DFT results

RhFeF$_6$ (space group R$\bar{3}$) was studied in r²SCAN+U, where its phonon free energy F$_{ph}$(50 K) equals 58 meV per atom, its phonon free energy F$_{ph}$(100 K) equals 56 meV per atom, its phonon free energy F$_{ph}$(200 K) equals 47 meV per atom, its phonon free energy F$_{ph}$(298 K) equals 29 meV per atom, its phonon free energy F$_{ph}$(600 K) equals -64 meV per atom and its phonon free energy F$_{ph}$(1000 K) equals -244 meV per atom. HgAl2S4 (space group Fd-3m) was studied in r2SCAN, where its highest polar longitudinal optical phonon frequency equals 453 cm^-1.